First-principles data

PBE predicts that KScTi2O6 (I-42m) has a CBM effective mass of 1.34 m0.
LDA predicts that Li2TaNbO6 (R-3) has a CBM effective mass of 0.62 m0.
GLLB-SC gives Ge2SeTe (Cm) (remark: doubtful) a CBM effective mass of 0.22 m0.
PBE predicts that RbLiTa2O6 (Amm2) (ε_biax = -3% in the (001) plane, all other strains zero) has a CBM effective mass of 0.47 m0.
r2SCAN gives MnZnS2 (P-3m1) (remark: not the ground state) a CBM effective mass of 0.71 m0.
r2SCAN gives Sr2ZrSnO6 (I4/m) a CBM effective mass of 0.53 m0.
r2SCAN gives chromium(II) fluoride (CrF2) (P2_1/c) a CBM effective mass of 2.52 m0.
PBEsol predicts that InAlSb2 (R3m) (+0.75% biaxial strain in the (0001) plane) has a CBM effective mass of 0.03 m0.
PBEsol gives KNbO2S (P4mm) (remark: doubtful) a CBM effective mass of 0.49 m0.
revPBE predicts that Rb2Mg8YLuSb8 (C2/m) has a CBM effective mass of 0.26 m0.
PBE+D3(BJ) gives Hg3S2Te (C2) (P1 site ordering, fraction of unlike pairs = 13%) a CBM effective mass of 0.52 m0.
AM05 predicts that In2Ga3N5 (R3m) (remark: doubtful: the gap is so narrow that the bands may be inverted) has a CBM effective mass of 0.06 m0.